Calculated properties

| formula | system | functional | remark | principal ⁶⁹Ga hyperfine value (smallest in size) [MHz] | principal ⁶⁹Ga hyperfine value (middle in size) [MHz] | principal ⁶⁹Ga hyperfine value (largest in size) [MHz] |
|---|---|---|---|---|---|---|
| GaN | Mn(Ga)–S(N) center, charge +1, spin 2, about Cs symmetry, nucleus: Ga with 4 N at 1.92 to 1.97 Å, 2.87 Å from the atom with the most spin, mean of 2 alike | DFT-HSE06 | the isotropic part lacks core polarization | 10.7 | 11.5 | 14.2 |